| Compound | Symmetry | System | Functional | Remark | Result |
|---|---|---|---|---|---|
| AsFLiN | R3m | - | PBE+D3(BJ) | - | hole effective mass (harmonic mean over directions) 1.460 m_e |
| O8SiSnZn4 | F-43m | +1.2% shear strain between [110] and [001] | GGA-PBEsol | doubtful | hole effective mass (harmonic mean over directions) 2.339 m_e |
| cubic BTO | - | at 1.5 GPa | GGA-PBE | doubtful | hole effective mass (harmonic mean over directions) 1.158 m_e |
| Mg4O8SiSn | P3m1 | - | GGA-PBEsol | doubtful | hole effective mass (harmonic mean over directions) 3.390 m_e |
| Mg3Ag2Se4 | P-43m | - | GGA-PBEsol | - | hole effective mass (harmonic mean over directions) 0.207 m_e; G_Hill 12.21 GPa; E_VRH 33.90 GPa; elastic stiffness c11 64.37 GPa; elastic stiffness c12 43.57 GPa |
| calcium nitride fluoride | P-3m1 | - | GGA-PBE | doubtful | hole effective mass (harmonic mean over directions) 1.309 m_e |
| Al5InSe3Te3 | - | 2D sheet, +4% biaxial strain in its plane | LDA | - | hole effective mass (harmonic mean over directions) 2.131 m_e; elastic strain energy 25.96 meV per atom; average in-plane stress (tensile positive) 2.889 N/m |
| Ge2O6TiZr | R3m | - | GGA-PBEsol | - | hole effective mass (harmonic mean over directions) 1.394 m_e |
| CdMgO4Zn2 | Amm2 | +2.4% biaxial strain in the (001) plane, other dimensions held | GGA-PBE | - | hole effective mass (harmonic mean over directions) 0.487 m_e; elastic strain energy 11.40 meV per atom; average in-plane stress (tensile positive) 5.336 GPa |
| AlBNa2O6Zr | R3m | - | GGA-PBE | - | hole effective mass (harmonic mean over directions) 1.846 m_e |
| Al3GaO6 | R3 | +3.6% shear strain between [11-20] and [0001] | GGA-PBEsol | doubtful | hole effective mass (harmonic mean over directions) 1.742 m_e |
| BiKO6Zr2 | I-42m | - | GGA-PBEsol | doubtful | hole effective mass (harmonic mean over directions) 1.507 m_e |
| AsGa3P2 | P3m1 | - | GLLB-SC | - | hole effective mass (harmonic mean over directions) 0.203 m_e |
| HgZn3S4 | P3m1 | +1.5% biaxial strain in the (0001) plane | LDA | - | hole effective mass (harmonic mean over directions) 0.324 m_e |
| GeHf5N8 | Pm | - | rev-vdW-DF2 | doubtful | hole effective mass (harmonic mean over directions) 1.876 m_e |
| Li2NbO6Ta | C2 | +3.6% uniaxial strain along [010] | GGA-PBEsol | - | hole effective mass (harmonic mean over directions) 1.432 m_e; elastic strain energy 7.394 meV per atom; applied uniaxial stress (σ > 0 for tension) 5.970 GPa |